compound; space group; system; theory; remark; result
CrB-type VB; -; (100) surface, thickness t = 9.0 Å; DFT-PBEsol; -; surface energy σ 4.81 J/m²
Nb2CuSn; P4/mmm, No. 123; -; DFT-PBEsol; -; density of electronic states g(E) within roughly 0.4 eV on either side of the Fermi level 0.487 states/eV per atom
rutile SnO2; P42/mnm; Cr substituting for Sn, 1 in 8; DFT (LDA); -; "cell spin magnetic moment 2 μB; max. atomic spin moment ms 1.947 μB"
Zr6In2N; Fm-3m; (111) surface, 20.6 Å film; optPBE-vdW; doubtful: it includes the strain energy of another functional's geometry; surface energy σ 1.64 J/m²
K4Zn2PbSn; Amm2; -; DFT-PBEsol; -; heat of formation -0.13 eV atom⁻¹
K2NaTlI4; P2/m, No. 10; substitutional sulfur on the iodine site (S_I) (next to 3 K, 2 Na and 1 Tl), on 1 of 16 sublattice sites; DFT-HSE06; -; "calculated largest spacing between adjacent energy levels near the Fermi level 2.692 eV; calculated highest occupied to lowest unoccupied eigenvalue gap 1.121 eV; cell spin magnetic moment 1 μB; max. atomic spin moment ms 0.369 μB"
KFeCl4; P2_1/c, No. 14; -; DFT-HSE06; -; net spin moment 0.83 μB per atom
D022 NbPd3; I4/mmm; Sc substituting for Pd (site 1 of 2), 1 in 27; PET-OMat-S (machine-learned potential); -; ΔE_sub 0.31 eV
Cd5HgS4Te2; P1, No. 1; neutral tellurium-site vacancy (V_Te) (next to 3 Cd and 1 Hg), 24-atom supercell, elemental reference states; DFT-PBEsol; -; E_f 1.49 eV
TiRuRhIn; F-43m; (110) surface, 6.6 Å film; DFT-HSE06; doubtful: it includes the strain energy of another functional's geometry; surface energy σ 2.18 J/m²
Mo2N; Pmmn; neutral N vacancy, 24-atom cell; PBEsol+DMFT; -; "largest local d moment surviving at long times in the paramagnet 0.106 μB; highest instantaneous on-site magnetic moment of the d electrons 1.772 μB"
Mn2B; I4/mcm, No. 140; (100) surface, thickness t = 7.5 Å; DFT (LDA); doubtful; "density of electronic states g(E) within roughly 0.2 eV on either side of the Fermi level 0.812 states/eV per atom; spin polarization P close to the Fermi level -3.93 %; max. atomic spin moment ms 3.268 μB"
HfPd5Cu2; I4/mmm, No. 139; (100) surface, thickness t = 10.0 Å; DFT-r2SCAN; -; "avg. NN distance rNN 2.611 Å; slab thickness between the outermost nuclei 8.068 Å; separation of the closest pair of atoms 2.532 Å"
Zr4Ta4Rh; I4/mmm, No. 139; -; HSE12s; -; cell volume per atom 19.3 A^3/atom
CoNiCu2; R3m, No. 160; (11-20) surface, thickness t = 7.4 Å; EAM (force field); -; surface energy σ 1.92 J/m²
SrSn2; P-3m1, No. 164; substitutional zinc on the tin site (Zn_Sn), on 1 of 18 sublattice sites; DFT-r2SCAN; doubtful; ΔE_sub 0.43 eV
Hf2TiSi2; P4/mbm, No. 127; neutral titanium-on-hafnium antisite defect (Ti_Hf), 30-atom supercell, elemental reference states; rev-vdW-DF2; doubtful: it includes the strain energy of another functional's geometry; E_f 0.23 eV
Sn6SiO8; I-4m2, No. 119; substitutional platinum on the tin site (Pt_Sn), on 1 of 12 sublattice sites; DFT-HSE06; doubtful; calculated largest spacing between adjacent energy levels near the Fermi level 0.775 eV
Nb2TiMoC4; I-4m2, No. 119; (100) surface, thickness t = 6.6 Å; r2SCAN+D3(BJ)-ATM; -; E_vac − EF 3.66 eV
1T-VSe2; -; -; PBEsol+DMFT; -; "largest local d moment surviving at long times in the paramagnet 0.665 μB; highest instantaneous on-site magnetic moment of the d electrons 1.949 μB; effective mass enhancement 1.661"
CsInBiH; P3m1; (11-20) surface, 9.5 Å film; DFT-HSE06; -; "slab thickness between the outermost nuclei 8.977 Å; separation of the closest pair of atoms 1.794 Å"
ScZr5Rh6; Cmmm, No. 65; (010) surface, thickness t = 6.9 Å; DFT-HSE06; doubtful: it includes the strain energy of another functional's geometry; surface energy σ 1.51 J/m²
C15 UIr2; -; substitutional yttrium on the uranium site (Y_U), on 1 of 8 sublattice sites; DFT-r2SCAN; -; "density of electronic states g(E) within roughly 0.4 eV on either side of the Fermi level 1.143 states/eV per atom; spin polarization P close to the Fermi level 31.90 %; max. atomic spin moment ms 2.121 μB"
La2Rh2Pd; P4/mbm, No. 127; (101) surface, thickness t = 6.9 Å; DFT-HSE06; doubtful: it includes the strain energy of another functional's geometry; surface energy σ 0.97 J/m²
Pt4Ni3; R3, No. 146; -; DFT-PBEsol; -; "density of electronic states g(E) within roughly 0.4 eV on either side of the Fermi level 1.485 states/eV per atom; spin polarization P close to the Fermi level -36.54 %; max. atomic spin moment ms 0.735 μB"
SrPb4Se5; Immm, No. 71; (010) surface, thickness t = 12.2 Å; SCAN+rVV10; -; IP 4.57 eV
CeN; Fm-3m; (110) surface, 8.8 Å film; DFT-r2SCAN; -; E_vac − EF 2.15 eV
HfTiN; P3m1, No. 156; (11-20) surface, thickness t = 6.2 Å; r2SCAN+SOC; -; density of electronic states g(E) within roughly 0.2 eV on either side of the Fermi level 0.708 states/eV per atom
Cu4ZrS4; I-42m; (001) surface, 16.0 Å film; MS0; -; calculated minimum direct band gap 1.743 eV
Fr3Bi; Fm-3m; -; DFT-PBEsol; -; cell volume per atom 51.6 A^3/atom
BaAgZn2; R-3m; (11-20) surface, 9.0 Å film; DFT-HSE06; -; calculated bandgap energy 0.00 eV
ZrNiGe2; P4/nmm; neutral Zr-on-Ni antisite, 32-atom cell, from the pure elements; PET-OMat-S (machine-learned potential); -; E_f 1.13 eV